{"compound": "MgHg3S2Te2", "space_group": "Cm", "method": "PBEsol", "atomic volume [A^3/atom]": 29.3}